Simulation summary

## low-density non-crystalline InGaZnO4 (mass density 4.75 g/cm³), O atom (bonded to 1 In, 1 Ga and 1 Zn; 2.75 Å from the defect) at interstitial H (charge -1; as a hydroxyl; nearest metals Zn at 2.6 Å, In at 2.7 Å, Ga at 2.7 Å, Zn at 2.8 Å and Ga at 2.9 Å)
LAK on r2SCAN geometries results
remark: such values missed their lab check; a learned potential made the glass; metals trap two of the electrons, and in HSE06 such forms are almost never as stable as charge +1; includes a lasting rearrangement of the glass
¹⁷O quadrupolar coupling constant C_Q: 4.11 MHz